Simulation summary

| crystal | symmetry | case | theory | calculated electronic band gap [eV] | measured |
|---|---|---|---|---|---|
| rhombohedral C$_2$HfSi | R3m | +1% biaxial strain in the (0001) plane | GLLB-SC | 2.4 | - |
| cubic CdF$_2$ | - | - | HSEsol | 5.0 | band gap = 8.0 eV (approximate) |
| InP | - | - | PBE+D3 | 0.6 | band gap = 1.35 eV (300 K) |
| rock-salt FNa | Fm$\bar{3}$m | - | HSE06@PBE | 8.5 | band gap = 11.5 eV (approximate value) |
| 1T-S$_2$Sn | - | -0.5% biaxial strain in the (0001) plane | r2SCAN0 | 3.0 | unstrained S2Sn (CdI2 type, P-3m1): band gap = 2.22 eV (single crystal, 300 K, indirect, allowed transitions, optical absorption) |
| cubic PRu$_2$ | Fm$\bar{3}$m | - | DFT-PBE | 0.0 | - |
| hcp Re | - | +1.2% biaxial strain in the (0001) plane | revPBE | 0.0 | unstrained Re (P63/mmc): band gap = 0 eV (a metal, no gap) |
| NiAs-type SnCu | P63/mmc | -1% uniaxial strain along [0001] | DFT-PBEsol | 0.0 | - |